DFT results

Formula & Symmetry & Case & Theory & Remark & ΔE$_{sub}$ [eV] \\
\hline
Bi2Te3-type In2Te3 & R-3m & Re substituting for In, 1 in 14 & DFT-r2SCAN & doubtful: it includes the strain energy of another functional's geometry & 1.59 \\
iron copper germanide FeCuGe$_4$ & No. 69 & molybdenum-for-iron substitution (MoFe), sublattice concentration 1/4 & SevenNet-l3i5 (machine-learned potential) & - & -0.13 \\
Ti$_2$AlC MAX phase & - & cobalt-for-titanium substitution (CoTi), sublattice concentration 1/16 & DFT-PBEsol & - & 2.24 \\
In$_3$P$_2$Sb & No. 8 & tin-for-indium substitution (SnIn) (site 1 of 6), sublattice concentration 1/18 & DFT (LDA) & doubtful: it includes the strain energy of another functional's geometry & 0.78 \\
AgIn2Po3At & P1 & Zn substituting for In (next to 4 Po), 1 in 8 & DFT-PBEsol & - & 0.39 \\
SrLa$_4$ intermetallic & No. 139 & tantalum-for-strontium substitution (TaSr), sublattice concentration 1/5 & rMS-RPBEl & doubtful: it includes the strain energy of another functional's geometry & 2.51 \\
BaCuZnAl intermetallic & No. 160 & silicon-for-aluminum substitution (SiAl), sublattice concentration 1/8 & DFT-r2SCAN & - & 0.04 \\
wurtzite-stannite Cu$_2$HgSiS$_4$ & - & zinc-for-mercury substitution (ZnHg), sublattice concentration 1/4 & DFT-r2SCAN & - & -1.40 \\
cerium titanium antimonide Ce$_3$TiSb$_5$ & No. 193 & cadmium-for-antimony substitution (CdSb) (8-fold site), sublattice concentration 1/20 & PET-OMat-S (machine-learned potential) & - & 1.13 \\
Ir5Al6 & C2/m & Zn substituting for Al (12-fold site), 1 in 18 & DFT-r2SCAN & - & 1.18 \\
Ca2AgZn3Sn4 & C222 & Pb substituting for Sn (site 2 of 3), 1 in 12 & DFT-r2SCAN & - & 0.18 \\
Mo2GaC MAX phase & P63/mmc & Nb substituting for Mo, 1 in 16 & r²SCAN+SOC & - & -1.00 \\